Simulation summary

Pt3SeS2 (C2/c) was studied in DFT (r2SCAN), where its formation energy equals -0.47 eV/atom.
Within PBE0, Ti2HfGeO8 (No. 5) is found to have a band gap by PBE0 of 5.23 eV.
Hf3ScNi3TlTe8 (No. 156) was studied in Boltzmann equation in the hybrid HSE06+D3 (remark: relaxed again to a c axis 8% shorter than its try's), where its share of the lattice thermal conductivity that is tunnelling between modes at 300 K by the Boltzmann equation in HSE06 equals 2.05 % and its mean width of the phonons, as a share of their frequency, at 300 K by the Boltzmann equation in HSE06 equals 1.61 %.
Within G0W0@r2SCAN, HfSc3N4 (No. 65) is found to have a lifetime of electrons at 2 eV by G0W0 of 6.6 fs, an inelastic mean free path of electrons at 2 eV by G0W0 of 5.3 nm and an inelastic mean free path of electrons at 5 eV by G0W0 of 0.8 nm.
Within the Boltzmann equation for a metal (on r2SCAN's electron-phonon coupling, with PBEsol's spin-orbit correction), Ta2WMo3 (Amm2) is found to have a mean free path of electrons at 300 K of 23.8 nm, a phonon-limited resistivity at 300 K in r2SCAN, with any correction for spin-orbit coupling of 4.68 μΩ cm, a resistivity at 300 K of a square wire 8 nm wide in r2SCAN, with any correction for spin-orbit coupling of 14.7 μΩ cm, a Drude lifetime of the electrons at 300 K in r2SCAN, with any correction for spin-orbit coupling of 26.1 fs, a ratio of the highest to the lowest resistivity by direction in r2SCAN, with any correction for spin-orbit coupling of 1.44 and a phonon-limited resistivity at 300 K along the best direction in r2SCAN, with any correction for spin-orbit coupling of 4.13 μΩ cm.
Within r2SCAN+rVV10, BaGe2Te5 (No. 227) is found to have a volume of 37.5 Å³/atom.
GaGeNbO6 (No. 113) was studied in Meep, on r2SCAN with the gap of HSE06, where its wire-grid extinction ratio at 193 nm equals 41.7 dB and its wire-grid transmittance at 193 nm equals 28 %.
Within r2SCAN+rVV10, the (100) surface of NaIn5Te8 (I-4m2) is found to have a surface energy of 0.33 J/m2.